Simulation summary

Crystal & Space group & Functional & Result \\
\hline
cesium peroxide (Cs2O2) & Immm & r2SCAN+rVV10 & 5p orbital population per Cs atom (occupied states) 5.9; occupied Cs 5p band centre relative to the VBM -8.93 eV; 2p orbital population per O atom (occupied states) 4.7; occupied O 2p band centre relative to the VBM -2.86 eV \\
C14H12N4O3 & P-1 & r2SCAN+rVV10 & 2p orbital population per C atom (occupied states) 2.6; occupied C 2p band centre relative to the VBM -5.14 eV; 1s orbital population per H atom (occupied states) 0.7; occupied H 1s band centre relative to the VBM -5.68 eV; 2p orbital population per O atom (occupied states) 4.4; occupied O 2p band centre relative to the VBM -3.80 eV \\